Calculated properties

SiO<sub>2</sub> on Si<sub>0.75</sub>Ge<sub>0.25</sub>(001) pseudomorphic to Si, Si dangling bond (backed by two Si and one Ge, a model of the Pb1 centre) near the interface, 1.0 Å into the Si0.75Ge0.25 from interface 1, total charge 0, reaction: Si• + NH3 → Si-NH2 + H | HSE06 hybrid DFT (remark: one path at one site in one model; the bonds that change differ from those named; the released atom ends up bonded, not free; not checked against measurements) | formation energy of the initial state from the neutral dangling bond and gas-phase NH<sub>3</sub> 0.18 eV | apparent activation energy relative to the separated neutral dangling bond and gas-phase NH<sub>3</sub> 1.95 eV